[LAK with a full core hole on r2SCAN geometries] a-In–Ga–Zn–O with cation ratio In:Ga:Zn = 2:1:3, O atom (neighbours Zn at 1.94 Å (which has 4 O), Zn at 2.00 Å (5 O), Zn at 2.04 Å (4 O), Zn at 2.17 Å (5 O)), defect-free, quenched sample 7, 1 eV broadening, energy scale calibrated to ZnO's measured peak (remark: such values missed their lab check; a learned potential made the glass): onset of the O K-edge absorption (where the cross-section reaches 0.25 Mb) = 531.70 eV, centroid of the O K-edge absorption (over 528 to 548 eV) = 538.31 eV, peak energy of the O K-edge absorption (1st of 4 peaks) = 534.7 eV, peak energy of the O K-edge absorption (2nd of 4 peaks) = 538.0 eV, peak energy of the O K-edge absorption (3rd of 4 peaks) = 540.6 eV, peak energy of the O K-edge absorption (4th of 4 peaks) = 544.3 eV
[r2SCAN with a full core hole] a-In–Ga–Zn–O with cation ratio In:Ga:Zn = 3:1:1, O atom (neighbours Ga at 1.88 Å (which has 3 O), In at 2.07 Å (5 O), In at 2.10 Å (6 O); 2.94 Å from the defect) at an O vacancy (charge 0; the missing O was bonded to 2 In, 1 Ga and 1 Zn; nearest metals Ga at 1.4 Å, In at 2.0 Å, In at 2.2 Å, Zn at 2.6 Å and Ga at 3.2 Å), 1 eV broadening, energy scale calibrated to ZnO's measured peak (remark: such values missed their lab check; a learned potential made the glass; it may ionize in a larger cell): onset of the O K-edge absorption (where the cross-section reaches 0.25 Mb) = 531.37 eV, centroid of the O K-edge absorption (over 528 to 548 eV) = 538.68 eV, peak energy of the O K-edge absorption (1st of 2 peaks) = 533.0 eV, peak energy of the O K-edge absorption (2nd of 2 peaks) = 538.4 eV
[r2SCAN with half a core hole] amorphous oxide of Ga and Zn in the atomic ratio 1:2, O atom (of a hydroxyl; neighbours Zn at 2.06 Å (which has 4 O), Zn at 2.21 Å (4 O), Zn at 2.30 Å (5 O); H at 0.973 Å; 0.97 Å from the defect) at interstitial H (charge +1; as a hydroxyl; nearest metals Zn at 2.5 Å, Zn at 2.5 Å, Zn at 2.7 Å, Zn at 2.9 Å and Zn at 3.2 Å), 1 eV broadening, energy scale calibrated to ZnO's measured peak (remark: such values missed their lab check; a learned potential made the glass; includes a lasting rearrangement of the glass): onset of the O K-edge absorption (where the cross-section reaches 0.25 Mb) = 533.39 eV, centroid of the O K-edge absorption (over 528 to 548 eV) = 539.31 eV, peak energy of the O K-edge absorption (1st of 3 peaks) = 536.1 eV, peak energy of the O K-edge absorption (2nd of 3 peaks) = 538.3 eV, peak energy of the O K-edge absorption (3rd of 3 peaks) = 540.8 eV
[LAK with a full core hole on r2SCAN geometries] amorphous oxide of In and Zn in the atomic ratio 1:2, O atom (neighbours Zn at 1.92 Å (which has 4 O), Zn at 1.92 Å (4 O), Zn at 2.01 Å (4 O), Zn at 2.20 Å (4 O)), defect-free, quenched sample 3, 1 eV broadening, energy scale calibrated to ZnO's measured peak (remark: such values missed their lab check; a learned potential made the glass): onset of the O K-edge absorption (where the cross-section reaches 0.25 Mb) = 531.75 eV, centroid of the O K-edge absorption (over 528 to 548 eV) = 538.65 eV, peak energy of the O K-edge absorption (the only peak) = 534.3 eV
[r2SCAN with half a core hole] amorphous In-Ga-Zn oxide (In:Ga:Zn = 1:3:2), O atom (neighbours Ga at 1.89 Å (which has 5 O), Ga at 1.90 Å (4 O), Zn at 1.95 Å (4 O), Zn at 2.32 Å (5 O)), defect-free, quenched sample 6, 1 eV broadening, energy scale calibrated to ZnO's measured peak (remark: such values missed their lab check; a learned potential made the glass): onset of the O K-edge absorption (where the cross-section reaches 0.25 Mb) = 532.89 eV, centroid of the O K-edge absorption (over 528 to 548 eV) = 539.06 eV, peak energy of the O K-edge absorption (the only peak) = 538.3 eV
[LAK with a full core hole on r2SCAN geometries] amorphous oxide of In and Zn in the atomic ratio 1:5, O atom (neighbours Zn at 1.94 Å (which has 4 O), Zn at 1.98 Å (4 O), Zn at 2.02 Å (5 O), In at 2.13 Å (5 O)), defect-free, quenched sample 2, 1 eV broadening, energy scale calibrated to ZnO's measured peak (remark: such values missed their lab check; a learned potential made the glass): onset of the O K-edge absorption (where the cross-section reaches 0.25 Mb) = 531.99 eV, centroid of the O K-edge absorption (over 528 to 548 eV) = 538.68 eV, peak energy of the O K-edge absorption (1st of 3 peaks) = 535.1 eV, peak energy of the O K-edge absorption (2nd of 3 peaks) = 538.7 eV, peak energy of the O K-edge absorption (3rd of 3 peaks) = 544.2 eV
[LAK with a full core hole on r2SCAN geometries] amorphous oxide of Ga and Zn in the atomic ratio 1:5, O atom (neighbours Zn at 1.88 Å (which has 4 O), Zn at 1.90 Å (4 O), Ga at 1.98 Å (5 O)), defect-free, quenched sample 6, 1 eV broadening, energy scale calibrated to ZnO's measured peak (remark: such values missed their lab check; a learned potential made the glass): onset of the O K-edge absorption (where the cross-section reaches 0.25 Mb) = 531.55 eV, centroid of the O K-edge absorption (over 528 to 548 eV) = 538.57 eV, peak energy of the O K-edge absorption (1st of 3 peaks) = 533.7 eV, peak energy of the O K-edge absorption (2nd of 3 peaks) = 537.4 eV, peak energy of the O K-edge absorption (3rd of 3 peaks) = 544.7 eV
[r2SCAN with a full core hole] amorphous oxide of In and Ga in the atomic ratio 1:1, O atom (neighbours In at 2.06 Å (which has 5 O), In at 2.11 Å (5 O), In at 2.14 Å (6 O)), defect-free, quenched sample 8, 1 eV broadening, energy scale calibrated to ZnO's measured peak (remark: such values missed their lab check; a learned potential made the glass): onset of the O K-edge absorption (where the cross-section reaches 0.25 Mb) = 531.27 eV, centroid of the O K-edge absorption (over 528 to 548 eV) = 538.22 eV, peak energy of the O K-edge absorption (1st of 3 peaks) = 532.8 eV, peak energy of the O K-edge absorption (2nd of 3 peaks) = 536.0 eV, peak energy of the O K-edge absorption (3rd of 3 peaks) = 538.1 eV
[r2SCAN with a full core hole] amorphous InGaZnO4 of low density (4.75 g/cm³), O atom (neighbours Ga at 1.83 Å (which has 4 O), Zn at 1.98 Å (4 O), In at 2.09 Å (5 O)), defect-free, quenched sample 7, 1 eV broadening, energy scale calibrated to ZnO's measured peak (remark: such values missed their lab check; a learned potential made the glass): onset of the O K-edge absorption (where the cross-section reaches 0.25 Mb) = 531.54 eV, centroid of the O K-edge absorption (over 528 to 548 eV) = 538.61 eV, peak energy of the O K-edge absorption (1st of 3 peaks) = 533.4 eV, peak energy of the O K-edge absorption (2nd of 3 peaks) = 536.4 eV, peak energy of the O K-edge absorption (3rd of 3 peaks) = 546.5 eV
[r2SCAN with a full core hole] a-In–Ga–Zn–O with cation ratio In:Ga:Zn = 1:4:1, O atom (neighbours Ga at 1.84 Å (which has 4 O), Ga at 1.86 Å (4 O), Zn at 2.01 Å (4 O); 2.18 Å from the defect) at an O vacancy (charge +2; the missing O was bonded to 2 Ga and 1 Zn; nearest metals Ga at 2.0 Å, Ga at 2.3 Å, Ga at 2.6 Å, Zn at 2.7 Å and In at 3.4 Å), 1 eV broadening, energy scale calibrated to ZnO's measured peak (remark: such values missed their lab check; a learned potential made the glass; includes a lasting rearrangement of the glass): onset of the O K-edge absorption (where the cross-section reaches 0.25 Mb) = 532.49 eV, centroid of the O K-edge absorption (over 528 to 548 eV) = 538.82 eV, peak energy of the O K-edge absorption (1st of 2 peaks) = 535.1 eV, peak energy of the O K-edge absorption (2nd of 2 peaks) = 538.3 eV
[r2SCAN with half a core hole] amorphous oxide of In and Ga in the atomic ratio 2:1, O atom (neighbours Ga at 1.83 Å (which has 4 O), Ga at 1.96 Å (6 O), In at 2.16 Å (6 O)), defect-free, quenched sample 2, 1 eV broadening, energy scale calibrated to ZnO's measured peak (remark: such values missed their lab check; a learned potential made the glass): onset of the O K-edge absorption (where the cross-section reaches 0.25 Mb) = 532.39 eV, centroid of the O K-edge absorption (over 528 to 548 eV) = 538.91 eV, peak energy of the O K-edge absorption (1st of 3 peaks) = 535.0 eV, peak energy of the O K-edge absorption (2nd of 3 peaks) = 539.1 eV, peak energy of the O K-edge absorption (3rd of 3 peaks) = 541.1 eV
[r2SCAN with half a core hole] amorphous In-Ga oxide (In:Ga = 1:2), O atom (neighbours Ga at 1.86 Å (which has 5 O), In at 2.01 Å (5 O), In at 2.21 Å (5 O)), defect-free, quenched sample 2, 1 eV broadening, energy scale calibrated to ZnO's measured peak (remark: such values missed their lab check; a learned potential made the glass): onset of the O K-edge absorption (where the cross-section reaches 0.25 Mb) = 531.37 eV, centroid of the O K-edge absorption (over 528 to 548 eV) = 538.60 eV, peak energy of the O K-edge absorption (1st of 4 peaks) = 532.4 eV, peak energy of the O K-edge absorption (2nd of 4 peaks) = 535.2 eV, peak energy of the O K-edge absorption (3rd of 4 peaks) = 538.0 eV, peak energy of the O K-edge absorption (4th of 4 peaks) = 540.7 eV
[r2SCAN with half a core hole] a-In–Ga–Zn–O with cation ratio In:Ga:Zn = 5:1:6, O atom (of a hydroxyl; neighbours In at 2.18 Å (which has 5 O), In at 2.22 Å (6 O), In at 2.55 Å (6 O); H at 0.971 Å; 0.97 Å from the defect) at interstitial H (charge +1; as a hydroxyl; nearest metals In at 2.6 Å, In at 2.7 Å, In at 2.7 Å, Zn at 2.9 Å and Ga at 2.9 Å), 1 eV broadening, energy scale calibrated to ZnO's measured peak (remark: such values missed their lab check; a learned potential made the glass; includes a lasting rearrangement of the glass): onset of the O K-edge absorption (where the cross-section reaches 0.25 Mb) = 533.23 eV, centroid of the O K-edge absorption (over 528 to 548 eV) = 539.64 eV, peak energy of the O K-edge absorption (1st of 4 peaks) = 535.4 eV, peak energy of the O K-edge absorption (2nd of 4 peaks) = 538.5 eV, peak energy of the O K-edge absorption (3rd of 4 peaks) = 541.2 eV, peak energy of the O K-edge absorption (4th of 4 peaks) = 546.1 eV
[r2SCAN with a full core hole] a-In–Ga–Zn–O with cation ratio In:Ga:Zn = 4:1:1, O atom (neighbours Ga at 1.85 Å (which has 4 O), Zn at 1.92 Å (5 O), In at 2.17 Å (6 O)), defect-free, quenched sample 6, 1 eV broadening, energy scale calibrated to ZnO's measured peak (remark: such values missed their lab check; a learned potential made the glass): onset of the O K-edge absorption (where the cross-section reaches 0.25 Mb) = 532.30 eV, centroid of the O K-edge absorption (over 528 to 548 eV) = 538.51 eV, peak energy of the O K-edge absorption (1st of 3 peaks) = 534.6 eV, peak energy of the O K-edge absorption (2nd of 3 peaks) = 537.6 eV, peak energy of the O K-edge absorption (3rd of 3 peaks) = 545.0 eV
[r2SCAN with a full core hole] amorphous oxide of In and Ga in the atomic ratio 1:5, mean spectrum of 8 random O atoms, defect-free, quenched sample 2, 1 eV broadening, energy scale calibrated to ZnO's measured peak (remark: such values missed their lab check; a learned potential made the glass): onset of the O K-edge absorption (where the cross-section reaches 0.25 Mb) = 532.50 eV, centroid of the O K-edge absorption (over 528 to 548 eV) = 538.84 eV, peak energy of the O K-edge absorption (1st of 2 peaks) = 534.6 eV, peak energy of the O K-edge absorption (2nd of 2 peaks) = 538.2 eV
[r2SCAN with half a core hole] amorphous oxide of Ga and Zn in the atomic ratio 5:1, O atom (neighbours Ga at 1.84 Å (which has 4 O), Ga at 1.84 Å (4 O), Zn at 2.06 Å (4 O); 2.35 Å from the defect) at an O vacancy (charge +2; the missing O was bonded to 3 Ga and 1 Zn; nearest metals Zn at 2.3 Å, Ga at 2.4 Å, Ga at 2.5 Å, Ga at 2.6 Å and Ga at 3.2 Å), 1 eV broadening, energy scale calibrated to ZnO's measured peak (remark: such values missed their lab check; a learned potential made the glass; includes a lasting rearrangement of the glass): onset of the O K-edge absorption (where the cross-section reaches 0.25 Mb) = 532.69 eV, centroid of the O K-edge absorption (over 528 to 548 eV) = 539.07 eV, peak energy of the O K-edge absorption (1st of 3 peaks) = 534.6 eV, peak energy of the O K-edge absorption (2nd of 3 peaks) = 538.1 eV, peak energy of the O K-edge absorption (3rd of 3 peaks) = 542.9 eV
[LAK with a full core hole on r2SCAN geometries] amorphous In-Ga-Zn oxide (In:Ga:Zn = 1:2:1), O atom (neighbours Ga at 1.90 Å (which has 4 O), Ga at 1.94 Å (4 O), Zn at 2.11 Å (4 O), In at 2.39 Å (5 O)), defect-free, quenched sample 6, 1 eV broadening, energy scale calibrated to ZnO's measured peak (remark: such values missed their lab check; a learned potential made the glass): onset of the O K-edge absorption (where the cross-section reaches 0.25 Mb) = 532.43 eV, centroid of the O K-edge absorption (over 528 to 548 eV) = 538.47 eV, peak energy of the O K-edge absorption (1st of 2 peaks) = 534.3 eV, peak energy of the O K-edge absorption (2nd of 2 peaks) = 538.5 eV
[r2SCAN with half a core hole] a-In–Ga–Zn–O with cation ratio In:Ga:Zn = 10:1:1, O atom (neighbours In at 2.13 Å (which has 4 O), In at 2.21 Å (5 O), In at 2.38 Å (6 O), In at 2.40 Å (5 O); 2.5 Å from the defect) at an O vacancy (charge +2; the missing O was bonded to 4 In; nearest metals In at 2.3 Å, In at 2.5 Å, In at 2.5 Å, In at 3.1 Å and In at 3.6 Å), 1 eV broadening, energy scale calibrated to ZnO's measured peak (remark: such values missed their lab check; a learned potential made the glass): onset of the O K-edge absorption (where the cross-section reaches 0.25 Mb) = 530.82 eV, centroid of the O K-edge absorption (over 528 to 548 eV) = 537.62 eV, peak energy of the O K-edge absorption (1st of 3 peaks) = 532.2 eV, peak energy of the O K-edge absorption (2nd of 3 peaks) = 535.4 eV, peak energy of the O K-edge absorption (3rd of 3 peaks) = 538.3 eV
[r2SCAN with a full core hole] a-In–Ga–Zn–O with cation ratio In:Ga:Zn = 3:2:1, O atom (neighbours Ga at 1.85 Å (which has 4 O), Zn at 1.92 Å (5 O), In at 2.39 Å (5 O), In at 2.43 Å (6 O)), defect-free, quenched sample 8, 1 eV broadening, energy scale calibrated to ZnO's measured peak (remark: such values missed their lab check; a learned potential made the glass): onset of the O K-edge absorption (where the cross-section reaches 0.25 Mb) = 531.84 eV, centroid of the O K-edge absorption (over 528 to 548 eV) = 538.56 eV, peak energy of the O K-edge absorption (1st of 3 peaks) = 533.6 eV, peak energy of the O K-edge absorption (2nd of 3 peaks) = 536.2 eV, peak energy of the O K-edge absorption (3rd of 3 peaks) = 537.9 eV
[r2SCAN with half a core hole] amorphous In-Ga-Zn oxide (In:Ga:Zn = 2:1:2), random O atom, defect-free (remark: such values missed their lab check; a learned potential made the glass): onset of the O K-edge absorption (where the cross-section reaches 0.25 Mb, with 1 eV broadening, calibrated to ZnO's measured peak, mean over 56 sites) = 531.86 eV, onset of the O K-edge absorption (where the cross-section reaches 0.25 Mb, with 1 eV broadening, calibrated to ZnO's measured peak, lowest of 56 sites) = 530.82 eV, onset of the O K-edge absorption (where the cross-section reaches 0.25 Mb, with 1 eV broadening, calibrated to ZnO's measured peak, highest of 56 sites) = 533.02 eV, scatter (1σ) of the onset of the O K-edge absorption (over 56 sites) = 0.59 eV, onset of the O K-edge absorption (where the cross-section reaches 0.25 Mb, with 1 eV broadening, calibrated to ZnO's measured peak, mean over the 5 sites where it's bonded to 2 Ga and 1 Zn) = 532.68 eV
[LAK with a full core hole on r2SCAN geometries] amorphous Ga-Zn oxide (Ga:Zn = 2:1), O atom (of a hydroxyl; neighbours Zn at 1.91 Å (which has 4 O), Zn at 1.95 Å (4 O), Zn at 2.07 Å (4 O); H at 1.017 Å; 1.02 Å from the defect) at interstitial H (charge +1; as a hydroxyl; nearest metals Zn at 2.2 Å, Zn at 2.4 Å, Zn at 2.5 Å, Ga at 2.7 Å and Zn at 2.9 Å), 1 eV broadening, energy scale calibrated to ZnO's measured peak (remark: such values missed their lab check; a learned potential made the glass): onset of the O K-edge absorption (where the cross-section reaches 0.25 Mb) = 533.53 eV, centroid of the O K-edge absorption (over 528 to 548 eV) = 540.00 eV, peak energy of the O K-edge absorption (1st of 2 peaks) = 539.9 eV, peak energy of the O K-edge absorption (2nd of 2 peaks) = 543.9 eV
[r2SCAN with a full core hole] amorphous oxide of In and Zn in the atomic ratio 5:1, O atom (neighbours In at 2.10 Å (which has 5 O), In at 2.11 Å (6 O), In at 2.15 Å (5 O)), defect-free, quenched sample 7, 1 eV broadening, energy scale calibrated to ZnO's measured peak (remark: such values missed their lab check; a learned potential made the glass): onset of the O K-edge absorption (where the cross-section reaches 0.25 Mb) = 531.09 eV, centroid of the O K-edge absorption (over 528 to 548 eV) = 538.31 eV, peak energy of the O K-edge absorption (1st of 3 peaks) = 532.9 eV, peak energy of the O K-edge absorption (2nd of 3 peaks) = 537.5 eV, peak energy of the O K-edge absorption (3rd of 3 peaks) = 544.0 eV
[r2SCAN with half a core hole] amorphous In2O3, O atom (neighbours In at 2.15 Å (which has 5 O), In at 2.16 Å (6 O), In at 2.18 Å (6 O), In at 2.42 Å (5 O); 2.75 Å from the defect) at an O vacancy (charge 0; the missing O was bonded to 4 In; nearest metals In at 1.8 Å, In at 1.9 Å, In at 2.2 Å, In at 2.9 Å and In at 3.5 Å), 1 eV broadening, energy scale calibrated to ZnO's measured peak (remark: such values missed their lab check; a learned potential made the glass; it may ionize in a larger cell): onset of the O K-edge absorption (where the cross-section reaches 0.25 Mb) = 531.01 eV, centroid of the O K-edge absorption (over 528 to 548 eV) = 538.18 eV, peak energy of the O K-edge absorption (1st of 2 peaks) = 533.2 eV, peak energy of the O K-edge absorption (2nd of 2 peaks) = 538.8 eV
[LAK with a full core hole on r2SCAN geometries] amorphous oxide of In and Zn in the atomic ratio 2:1, O atom (neighbours Zn at 1.96 Å (which has 5 O), In at 2.07 Å (5 O), In at 2.25 Å (6 O), In at 2.30 Å (6 O)), defect-free, quenched sample 5, 1 eV broadening, energy scale calibrated to ZnO's measured peak (remark: such values missed their lab check; a learned potential made the glass): onset of the O K-edge absorption (where the cross-section reaches 0.25 Mb) = 531.68 eV, centroid of the O K-edge absorption (over 528 to 548 eV) = 538.40 eV, peak energy of the O K-edge absorption (1st of 4 peaks) = 534.5 eV, peak energy of the O K-edge absorption (2nd of 4 peaks) = 538.8 eV, peak energy of the O K-edge absorption (3rd of 4 peaks) = 543.2 eV, peak energy of the O K-edge absorption (4th of 4 peaks) = 545.7 eV